We ran PBEsol on the (100) surface of monoclinic C1 Co1 Lu1 [P2₁/c] (no spin) and found that its workfunction is 2.5 eV.

We ran r2SCAN on MgIn2Ga [Amm2] and found that its crystallographic density Dx is 5.66 g/cm^3, its E_compound − E_competing phases is 58 meV atom⁻¹, its cohesive energy (E_coh) is 2.39 eV per atom and its DOS at the Fermi level is 0.33 per eV per atom.